First-principles data

We ran PET-OMat-S (machine-learned potential) on C11b Cr2Al [I4/mmm] (+1.5% uniaxial strain along [001]) and found that its V/N is 13 Å3/atom. We ran HSE06 on C2 Nb3 P2 Zr1 [P3m1, No. 156] and found that its V/N is 14 Å3/atom. When dibromogermane [C2/m, No. 12] (fixed GeH$_2$Cl$_2$ cell) is calculated with r2SCAN+rVV10, the mean nearest-neighbor separation is 1.965 Å and the average Br-site bond length (4 nearest neighbors) is 2.817 Å. We ran HSE06 on ordered ScSn$_{0.5}$Ge$_{0.5}$SbTe$_4$ [Pm, No. 6] and found that its calculated band-gap energy is 0.7 eV.